Calculated properties

According to G0W0@ωB97X-D3(BJ)//ωB97X-D3(BJ), gaseous SbPhCl2 (name: dichloro(phenyl)antimony) has an IE of occupied level 1, numbered from the top with degenerate levels merged of 9.6 eV.
At the HSE06 on r2SCAN geometries level, an O atom (neighbours Zn at 1.89 Å (which has 4 O), Zn at 1.96 Å (3 O), Zn at 1.99 Å (4 O), In at 2.44 Å (6 O); 3.7 Å from the defect) at an O vacancy holding one H (charge 0; as H on metal; the missing O was bonded to 1 In and 3 Zn; nearest metals Zn at 2.0 Å, Zn at 2.3 Å, Zn at 2.3 Å, In at 2.4 Å and Zn at 2.7 Å) in amorphous InZnO_x (In/Zn = 1/2) (remark: not checked against measurements; a learned potential made the glass; it may ionize in a larger cell; this form is never the stable one in HSE06) shows a ¹⁷O a_iso of -66.9 MHz, a principal value of A(¹⁷O) with the smallest magnitude of -52.8 MHz, a ¹⁷O hyperfine tensor eigenvalue of second-largest magnitude of -53.1 MHz and a principal ¹⁷O hyperfine coupling constant of largest magnitude of -94.8 MHz.
At the HSE06 on r2SCAN geometries level, a Zn atom (bonded to 4 O; to 5 O without the defect; 3.64 Å from the defect) at an O vacancy (charge +2; the missing O was bonded to 1 In, 1 Ga and 1 Zn; nearest metals Ga at 1.8 Å, Zn at 2.1 Å, In at 2.4 Å, Zn at 3.3 Å and In at 3.4 Å) in amorphous In-Ga-Zn oxide (In:Ga:Zn = 5:1:3) (remark: such values missed their lab check; a learned potential made the glass) shows a C_Q(⁶⁷Zn) of 25.8 MHz.
According to r2SCAN, an O atom (bonded to 2 In and 2 Ga; 3.29 Å from the defect) at an O vacancy with one H 3.2 Å away (charge -1; as H on metal; the missing O was bonded to 3 In and 1 Ga; the metals nearest to the vacant site are Ga at 1.7 Å, In at 1.8 Å, In at 2.5 Å, Ga at 3.6 Å and Ga at 3.7 Å) in amorphous InGaO_x (In/Ga = 1/1) (remark: not checked against measurements; a learned potential made the glass; metals trap two of the electrons, and in HSE06 such forms are almost never as stable as charge +1; without the cell's charged background, about 0.2 eV higher per unit of positive charge; with the core hole its sign may differ) has an initial-state O 1s core-level binding energy shift relative to the O average in the defect-free film of 0.47 eV and an initial-state O 1s core-level binding energy shift relative to the same atom in the defect-free structure of 0.05 eV.
According to DD-PBE0 + transition-state theory with r2SCAN prefactors, an H-occupied O vacancy in amorphous In-Mg oxide with In:Mg = 5:1 (mean across sites) (remark: a learned potential made the glass; not checked against measurements) has a log10 hopping rate [s⁻¹], metal-bound H to OH, lowest-Ea hop, charge state +1, 100 °C of -1.1, a log10 hopping rate [s⁻¹], metal-bound H to OH, lowest-Ea hop, charge state +1, 250 °C of 2.9 and a log10 hopping rate [s⁻¹], metal-bound H to OH, lowest-Ea hop, charge state +1, 400 °C of 5.2.
At the r2SCAN+rVV10//rev-vdW-DF2 level, SiH₃SiH₂SiH₂ adsorbed on the Si-terminated HfSi(210) surface (b < c < a) (remark: the same calculation in rev-vdW-DF2 missed its lab check; an adsorbate has partly split) shows a formation energy (reference species: SiH₄(g), H₂(g)) of -2.45 eV.
At the harmonic transition-state theory on optB88-vdW//rev-vdW-DF2 level, *C₂H₄ + *O → *CH₂CH + *OH on Ir(100) (remark: the same calculation in rev-vdW-DF2 missed its lab check on barriers) shows a log10 of the forward rate coefficient in s⁻¹ per surface site at 200 °C, for unit coverages of the reactants of 2.7, a log10 of the forward rate coefficient in s⁻¹ per surface site at 300 °C, for unit coverages of the reactants of 4.4, a log10 of the forward rate coefficient in s⁻¹ per surface site at 400 °C, for unit coverages of the reactants of 5.6 and a log10 of the reverse rate constant in s⁻¹ at 300 °C, per site at unit coverages of 1.7.
At the PBEsol on rescaled r2SCAN geometries level, an interstitial C atom in hexagonal VSi₂ (P6₂22) (energetically preferred site, surrounded by 4 Si and 4 V, C chemical potential from diamond) (remark: not checked against measurements) shows an energy of solution ΔE_sol (ZPE not included) of 2.74 eV.
According to r2SCAN+rVV10 on r2SCAN geometries, the recoil ejection of Ti from the surface of bare TiN(111), ending in Ti (outermost surface Ti, 3-fold coordinated to N, kicked straight out along the normal, lateral cell area 0.93 nm², 0 K) (remark: not checked against measurements; r2SCAN probably overstates the slab's magnetism; the free atom's calculated spin isn't the real one's) has an energy cost of removing a neutral titanium atom with all atomic positions fixed of 7.07 eV.
According to RPBE + harmonic transition-state theory on rescaled rev-vdW-DF2 geometries and vibrations, outward migration of N at the C54-phase TiSi₂(131) surface with mixed Si/Ti termination (axes a < b < c, the most weakly bound atom of an adsorbed layer of 5.4 N atoms/nm² (4 per cell), with the others left on the surface, from its most stable site 2.15 to 4.3 Å deep to that up to 2.15 Å deep) (remark: not checked against measurements) has a log₁₀ rate constant (s⁻¹) at 200 °C of 0.5, a log₁₀ rate constant (s⁻¹) at 300 °C of 2.7 and a log₁₀ rate constant (s⁻¹) at 400 °C of 4.2.
According to HISS, Ga-site B neighboring a vacancy on the N sublattice in wurtzite GaN (total magnetization (μB): 0 for q = +3, 1 for q = +2) (remark: one charge is never the lowest (negative U)) has a configuration-coordinate difference ΔQ between the q = +3 and q = +2 equilibrium geometries of 4.08 amu^½ Å and a maximum atomic displacement between charge states +3 and +2 of 0.27 Å.
At the r2SCAN+rVV10 level, the etch step *Ta + *OH + HF(g) + H2O(g) → *Ta-F + H2O(g) + H2O(g) (HF turning OH into H2O, with H2O as the proton's relay) on a-Ta₂O₅ surface with OH coverage of 4.7 nm⁻² (at a site with one Ta that starts bonded to O at 1.88, O at 1.89, O at 1.90, O at 1.91 and O at 2.05 Å, 1.27 nm² cell) (remark: not checked against measurements; a better way to the gas may need less; one patch of a glass that a learned potential made; the saddle may be that of another motion; the surface is metastable, as it has a lower form) shows a largest forward energy span between any two states of the reaction profile, including desorption of 1.64 eV.
At the transition-state theory on rev-vdW-DF2//r2SCAN+rVV10 level, the reaction O-Ni(C5H5)* + HCOOH → O-Ni(O2CH)* + CpH (co-reactant's ligand exchange; following O-H* + NiCp2 → O-Ni(C5H5)* + CpH; the grafted Ni is bonded to one O of the surface) on hydroxylated α-cristobalite SiO₂(101) with 4.9 single silanols per nm² (1.63 nm² supercell) (remark: r2SCAN+rVV10 missed its lab check on barriers; a barrierless path may exist; a higher saddle may lie on the way; a spin crossing wasn't calculated; the products lie above the transition state) shows a log10 k_ads→TS (k in s⁻¹) at 300 °C of 7.8 and a log10 k_ads→TS (k in s⁻¹) at 400 °C of 8.4.
At the r2SCAN level, S substituting for Ni at the coincidence interface of NiAl(110) with N-terminated wurtzite AlN(000-1) (on the most open Ni position, 1 solute per 0.93 nm², 8:11 surface-cell ratio, 12.4° in-plane rotation, AlN under 3.7% and -2.7% strain) (remark: not checked against measurements; an idealized interface, with no sites tried inside the AlN) shows an impurity segregation energy with respect to a substitutional lattice site in bulk NiAl (negative if bound) of -1.78 eV.
At the HSE06//r2SCAN+rVV10 level, the reaction HF(g) → HF(surface, split or whole) on (001) face of fluorinated anatase TiO₂ with terminal F at 4.7 nm⁻² and a HF coverage of 4.7 nm⁻² (1.28 nm² supercell) (remark: not checked against measurements; a rebuilt layer, which a real surface needn't reach) shows a mean energy change of the reaction on going from zero to this coverage of -1.00 eV and a coverage-averaged reaction energy, 3.1 nm⁻² → this coverage of -0.98 eV.
At the r2SCAN level, an O atom (bonded to 1 In and 2 Ga; 3.45 Å from the defect) at an O vacancy (charge +2; the missing O was bonded to 1 In and 2 Ga; nearest metals Ga at 2.0 Å, In at 2.0 Å, Ga at 3.0 Å, Ga at 3.1 Å and Ga at 3.5 Å) in In-Ga-Zn oxide (amorphous, 2:3:1 metal atomic ratio) (remark: not checked against measurements; a learned potential made the glass; without the cell's charged background, about 0.2 eV higher per unit of positive charge; with the core hole its sign may differ) shows an initial-state O 1s core-level binding energy shift relative to the O average in the defect-free film of 0.06 eV and an initial-state O 1s core-level binding energy shift relative to the same atom in the defect-free structure of 0.20 eV.